Simulation summary

crystal  space group  system  functional  remark  result
trigonal Zr₂Sn₂S₃Se₅  P3m1  -  r2SCAN+rVV10  -  lattice constant a 3.753 Å; lattice constant c 24.36 Å
Al2MnWO8  Cmmm  (100) surface, 9.3 Å film  r2SCAN+rVV10  doubtful: the cell isn't fully relaxed  magnetic moment 0.25 μB/atom